Simulation summary

PbZrO2Se (P4/mmm, #123) was studied in PBEsol, where its V/N equals 18.5 Å³/atom.

Within r2SCAN, Rh3CoO6 (Amm2, #38) is found to have a magnetization M of 0.27 Bohr magnetons per atom.

HfSSe (P3m1) was studied in PET-OMat-S+D3(BJ) (machine-learned potential), where its V/N equals 23.0 Å³/atom.

Within MACE-MPA-0 (machine-learned potential), Sn2CGe (P-4m2, #115) is found to have a V/N of 22.3 Å³/atom.

When AuSn4 (η, Aea2) is measured, the formation enthalpy is -38.7 kJ/mol (273 K). Within PET-MAD-S 1.6 (machine-learned potential), eta-AuSn4 (Ccce, #68) is found to have an enthalpy of formation of 0.03 eV/atom.

zirconium titanate (P-4m2, #115) (at p = 4 GPa) was studied in PBEsol (remark: doubtful), where its harmonic average of the effective mass of holes over crystal directions equals 1.536 m_0.

Within PET-OMat-S (machine-learned potential), MgZn4S4Se (R3m) is found to have an enthalpy of formation of -0.91 eV/atom.

AlBNAs (R3m, #160) (ε_biax = -1.5% in the (0001) plane) was studied in PBE (remark: without LO-TO splitting), where its highest Γ-point phonon frequency equals 848 cm-1.